At the GLLB-SC level, SrBiF5 [Immm] shows an electron effective mass of 0.67 electron masses.

According to optB88-vdW, AgAuZnSiS4 [I-4] (-1% biaxial strain in the (001) plane) has an electron effective mass of 0.18 electron masses.

At the DFT (r2SCAN) level, ordered CdS0.25Se0.75 [Pmm2] shows an electron effective mass of 0.11 electron masses.

According to rVV10, C30H36Br2N2S4 [P-1] (remark: doubtful: the gap is so narrow that the bands may be inverted) has an electron effective mass of 1.57 electron masses.

At the HISS level, Hg2Zn5S7 [R3m] shows an electron effective mass of 0.24 electron masses.

According to rSCAN, YHfTaO6 [P-31c] has an electron effective mass of 1.17 electron masses.

According to DFT (PBEsol), HgZn2Te3 [Cm] (Cm order) has an electron effective mass of 0.04 electron masses.

According to DFT (PBEsol), NaBaHgBi [F-43m] (+1% biaxial strain in the (111) plane) (remark: doubtful) has an electron effective mass of 0.16 electron masses.

According to GLLB-SC, ordered Tl2CSe0.5S2.5 [C2] (remark: doubtful) has an electron effective mass of 2.23 electron masses.

According to DFT (LDA), Ga2AlB2N5 [Imm2] (+3.6% shear strain between [010] and [001]) (remark: doubtful) has an electron effective mass of 0.45 electron masses.

At the DFT (r2SCAN) level, ε-Bi2O3 [Pccn] (-1.2% biaxial strain in the (001) plane) shows an electron effective mass of 0.57 electron masses.

According to WC, SnPbMg2Se2Te2 [P3m1] (-3% biaxial strain in the (0001) plane) has an electron effective mass of 0.38 electron masses.

According to DFT (LDA), KIrSe2 [R-3m] (on the lattice of KIrS2) has an electron effective mass of 0.28 electron masses.

According to DFT (r2SCAN), NaAlSe2 [I-42d] (+1.6% uniaxial strain along [110]) has an electron effective mass of 0.24 electron masses.

At the rVV10 level, C16H11ClO [P1] (-0.5% biaxial strain in the (001) plane) (remark: doubtful) shows an electron effective mass of 6.27 electron masses.

At the EV93 level, Cu2NbVO6 [R3] (remark: doubtful) shows an electron effective mass of 2.22 electron masses.

According to hybrid DFT (HSE06), C26H18N4Ni [Cmc2_1] (at 6 GPa) has an electron effective mass of 1.51 electron masses.

At the mTASK level, SrSnO3 [Imma] (+3.6% uniaxial strain along [010], other dimensions held) shows an electron effective mass of 0.32 electron masses.

According to TASK, CsCa2BiO5 [Immm] has an electron effective mass of 0.74 electron masses.

According to DFT (PBEsol), NaScBi2O6 [R3] has an electron effective mass of 0.50 electron masses.

At the rev-vdW-DF2 level, SO2 [Aea2] (+2% uniaxial strain along [010], other dimensions held) shows an electron effective mass of 2.60 electron masses.

At the DFT (LDA) level, Tl2SeCl4Br2 [I4/mmm] shows an electron effective mass of 0.55 electron masses.

According to MN12-SX, C4H5N3O2 [P1] (at 2 GPa) (remark: doubtful) has an electron effective mass of 1.84 electron masses.

At the hybrid DFT (HSE06) level, BaSr2MgAs2O [I4mm] (on the lattice of BaSr2MgSb2O) shows an electron effective mass of 0.11 electron masses.

At the DFT (PBEsol) level, NaMgAsI6 [P312] (remark: doubtful) shows an electron effective mass of 0.68 electron masses.

According to DFT (PBEsol), B6As5Sb [Pm] (-1% biaxial strain in the (100) plane) has an electron effective mass of 0.30 electron masses.

At the WC level, Na2ZnSnSe4 [I-42m] (at 4 GPa) shows an electron effective mass of 0.39 electron masses.

At the rev-vdW-DF2 level, hexagonal BN (-3.6% uniaxial strain along [1-100], other dimensions held) shows an electron effective mass of 0.53 electron masses.

When unstrained BaO (phase not stated) is measured, the electron mass is 0.86 m_e (500 to 700 K, polaron, Hall mobility). At the MS0 level, NiAs-type BaO [P6_3/mmc] (on the lattice of RaO) shows an electron effective mass of 0.61 electron masses.

According to DFT (PBEsol), Cs5AgO2Te [P4/mmm] has an electron effective mass of 0.48 electron masses.

According to DFT (PBEsol), Ga2Te5 [I4/m] (+2% uniaxial strain along [100]) (remark: doubtful) has an electron effective mass of 0.16 electron masses.

According to DFT (PBEsol), Ba2CuO2F [R-3m] (remark: doubtful) has an electron effective mass of 1.25 electron masses.